{"compound": "m-HfO2", "system": "defect pair of F at the O position and Ca at the Hf position, charge 0, spin 1/2, on the O site with 3 Hf at a mean 2.08 Å, about C1 symmetry, nucleus: Hf with 7 O at 1.98 to 2.30 Å, 2.12 Å from the atom with the most spin", "method": "r2SCAN on HSE06 geometries", "remark": "this charge is never the stable one; the isotropic part lacks core polarization", "¹⁷⁷Hf isotropic hyperfine parameter a_iso [MHz]": -19.6, "¹⁷⁷Hf anisotropic hyperfine parameter b (A∥ = a + 2b) [MHz]": 1.96}
{"compound": "HfZrO4", "space_group": "#7", "system": "defect pair of Y at the Hf position and Ga at the Hf position, polar orthorhombic phase, Hf and Zr in alternate (001) planes, charge -1, spin 1/2, about C1 symmetry, nucleus: Hf with 7 O at 2.05 to 2.24 Å, 3.64 Å from the atom with the most spin", "method": "HSE06", "remark": "a lower, rearranged state exists; the isotropic part lacks core polarization", "¹⁷⁷Hf isotropic hyperfine parameter a_iso [MHz]": -8.62, "¹⁷⁷Hf anisotropic hyperfine parameter b (A∥ = a + 2b) [MHz]": 0.30}